First-principles data

Formula & Space group & Method & Remark & Mixing energy relative to PbF$_2$ and SnF$_2$ in the Fm-3m structure [meV/atom] \\
\hline
Sn$_3$PbF$_8$ & Pm-3m, no. 221 & PET-MAD-S 1.6 (machine-learned potential) & doubtful: the cell and its end members may not have kept one structure & 1.781 \\